First-principles data

* BaSc2Sb2O (P4/mmm): r²SCAN Drude plasma energy 1.8 eV, root mean square electron velocity on the Fermi surface 0.47 ×10⁶ m/s, logarithmic average phonon frequency ω_log 21 meV, coupling-weighted RMS phonon energy 28 meV, λ⟨ω²⟩ 120 meV², phonon energy ħω where cumulative λ(ω) reaches λ/2 22 meV
* ZrNi2Si2 (I4/mmm): r²SCAN plasma energy ħω_p along a 4.7 eV, ω_p (E ∥ c) 6.5 eV